First-principles data

Sr<sub>3</sub>Ga<sub>2</sub>Sn<sub>4</sub> [#12] by DFT (r2SCAN) => g(E<sub>F</sub>) 0.12 per eV per atom
La<sub>5</sub>Sn<sub>3</sub>O [#193] by DFT (r2SCAN) => g(E<sub>F</sub>) 0.47 per eV per atom